DFT results

crystal; system; method; density of electronic states g(E) within roughly 0.2 eV on either side of the Fermi level [states/eV per atom]
ZrSnSe4; sheet; r2SCAN; 0.151